First-principles data

N vacancy near the interface of Si3N4 on the polar faces of GaN, 5.3 Å into the amorphous Si3N4 from interface 2, the N face, (000-1), of GaN against Si3N4, at a site bonded to 3 Si, Fermi level at the VBM of GaN, against N2 molecules; HSE06 (remark: one site in one model; includes a wider rearrangement of the stack; not converged with the cell's size; not checked against measurements); formation energy (q = +3): -2.37 eV
monoclinic HfO2 (space group P21/c), C on O's site next to S on O's site, charge -2, at a 4-fold site of O and a 3-fold site of O, C1 symmetry, local vibrational mode: the only one; HSE06 at r2SCAN's lattice (remark: its lab check passed, but had no case like this; may lie within the host's longitudinal optical band); harm. freq.: 867 cm^-1
amorphous In-Ga-Zn-O (In:Ga:Zn = 2:1:2), O atom (bonded to 1 In and 2 Zn at 1.85 to 2.11 Å), defect-free, quenched sample 4; HSE06 on r2SCAN geometries (remark: such values missed their lab check; a learned potential made the glass); C_Q(¹⁷O): 5.46 MHz
reaction Rh(Cp)* → Rh* + (Cp)* on Al/Rh-terminated RhAl(110); RPBE//rev-vdW-DF2 (remark: this method puts whole depositions too far uphill); ΔrE for separately adsorbed species: 1.15 eV
3.12 cat.% Ga + 3.12 cat.% Sc co-doped tetragonal Hf0.5Zr0.5O2 (P42/nmc) with compensating O vacancies on 1.56% of O sites, stress-free, one quasi-random Hf15Zr15GaScO63 cell; LDA (remark: not checked against measurements); short lattice constant of the pseudocubic cell: 5.012 Å; intermediate pseudocubic lattice parameter: 5.014 Å; long-axis lattice parameter of the pseudocubic cell: 5.085 Å
thermal ALD of CuAl2 on Al-terminated θ-CuAl2(001) from Cu(dmap)2, then AlI3, then H2, doses: 10 Pa for 2 s then 100 Pa for 10 s then 100 Pa for 10 s, with 5 s purges, dmap: 1-dimethylamino-2-propoxide; a mean-field microkinetic model on rev-vdW-DF2 (worse than guessing on published processes) (remark: this model missed its lab check; the precursor already loosens a ligand as it lands; the model has no sink for the precursor's carbon, so any that stays limits growth; saturation is unsure, as dense layers rebuild the surface; no growth of CuAl2, with solid C favoured; that may be false, as this functional puts deposition too far uphill); net Al GPC at 100 °C: 0.00 atoms/nm²; net Cu GPC at 100 °C: 0.11 atoms/nm²
4H-SiC, pair made of interstitial hydrogen and interstitial hydrogen, net spin 1 μB at charge -1 and 0 μB at charge -2; r²SCAN (remark: one charge is never the lowest (negative U); the pair isn't bound at some charges; such energies were too low in their lab check); vertical luminescence energy for conduction-band electron capture, initial defect charge -1: 0.77 eV; vertical photoionisation energy for electron release from charge state -2: 1.88 eV; vertical photoluminescence energy for hole capture at charge -2: 0.73 eV; vertical absorption energy for exciting a valence band electron to the defect at charge -1: 1.83 eV
gaseous disilane (Si2H6), Si atom (bonded to 3 H and Si; one of 2 alike), isolated molecule; HSE06 ΔSCF on r2SCAN+rVV10 geometries; Si 2p3/2 core ionization energy (vacuum-level reference, calibrated using one measured peak): 106.60 eV; Si 2p3/2 chemical shift referenced to the silicon atom bonded to 4 H in the free SiH4 molecule: -0.50 eV
hcp Re, (0001) top surface, current in that plane and perpendicular to [11-20], single crystal with fully diffuse surfaces; PBEsol + a Boltzmann size-effect model (remark: the lattice has imaginary phonons at 295 K in one or more functionals); 295 K resistivity of a 5 nm-thick film: 23.0 uOhm cm; 295 K resistivity of a 10 nm-thick film: 18.4 uOhm cm; 295 K resistivity of a 20 nm-thick film: 16.1 uOhm cm
phosphorus impurity at the (20-21)[1-210] symmetric tilt boundary in hexagonal close-packed ruthenium, most stable site, one solute atom per 0.72 nm²; r²SCAN; d_min(P-Ru) at the P solute: 2.31 Å; Bader charge of the P solute: -0.32 e; Voronoi volume of the P solute: 12.7 Å^3
WC (space group P-6m2), vacancy-assisted ruthenium migration, on C's site, paired with a vacancy of C; r²SCAN; Bader charge of Ru in the lowest-energy configuration: -0.47 e; Ru magnetic moment in the lowest-energy configuration: 0.0 Bohr magnetons; relaxation volume in the lowest-energy state: 11.3 Å^3; nearest ruthenium-tungsten separation in the lowest-energy state: 2.36 Å; nearest ruthenium-carbon separation in the lowest-energy state: 2.39 Å
SiH2I(ads) → SiH2(ads) + I(ads) on Si-terminated CoSi2(111); r2SCAN+rVV10//rev-vdW-DF2 (remark: not checked against measurements); ΔrE for separately adsorbed species: -0.56 eV
diamond-cubic Ge (space group Fd-3m), interstitial Cr, in its lowest form at each charge; HSE06; shift of the defect formation energy on -1.5% hydrostatic volume change, q = +1, Fermi level pinned at the valence band maximum: 93 meV; shift of the defect formation energy on +1.5% hydrostatic volume change, q = +1, Fermi level pinned at the valence band maximum: -89 meV; formation energy at -2% (001) biaxial strain relative to the unstrained crystal, charge state +1, Fermi level at the valence band maximum: 260 meV; formation energy at +2% (001) biaxial strain relative to the unstrained crystal, charge state +1, Fermi level at the valence band maximum: 21 meV; formation energy change ΔE_form at the VBM for defect charge +1 (uniaxial stress ∥ [110], -1% strain): 106 meV; formation energy change ΔE_form at the VBM for defect charge +1 (uniaxial stress ∥ [110], +1% strain): 4 meV
Si dangling bond back-bonded to three C atoms near the Al2O3/4H-SiC(0001) interface, 0.9 Å into the 4H-SiC from interface 1, the Si face, (0001), of 4H-SiC against Al2O3, total charge 0, reaction: Si• + H2 → Si-H + H; HISS (remark: one path at one site in one model; a doubtful saddle; no saddle lies above both ends; the same calculation in HSE06 missed its lab check); activation energy of the forward reaction: 0.23 eV
clean (110) face of GaSb, reaction Be (adatom) + Ga (top layer) → Be (top layer) + Ga (adatom) (an adatom's exchange into the top layer), 1.58 nm² cell; HSE06-D3(BJ)//r2SCAN+rVV10 (remark: not checked against measurements); activation energy: 0.19 eV; activation energy of the reverse reaction: 0.88 eV
EtOH adsorbed on hydroxylated bixbyite Y2O3(111), with 3.1 bridging OH per nm², coverage 0.52 per nm², intact; r2SCAN+rVV10 (remark: not checked against measurements; at best metastable, as a reacted form is lower in r2SCAN+rVV10; a bond of the surface opens); adsorption energy (negative if bound): -1.21 eV